Simulation summary

## TiSi2C3 in No. 119, biaxial ε_∥ = +1%, (001) plane
PBEsol results
strain along the (001) plane normal: -0.867 %

## gamma-titanium aluminide in No. 123, biaxial ε_∥ = -3%, (001) plane
PBEsol results
strain along the (001) plane normal: 3.162 %